When CuTiN2 in P6_3/mmc is calculated with PBE, the near-Fermi-level density of states (DOS, window half-width ≈ 0.2 eV) is 0.717 states/eV per atom.
We ran PBE on CuAu-ordered InGaSb2 in P-4m2 (-0.5% biaxial strain in the (001) plane) and found that its volume per atom is 33 Å³/atom.
When Sc2InGa2N5 in R-3m (on the lattice of Sc2InAl2N5) is calculated with PBE, the calculated band gap E_g is 1.6 eV.
We ran SevenNet-0 (machine-learned potential) on SrAgFeO3 in P2/m and found that its K_0 is 63 GPa.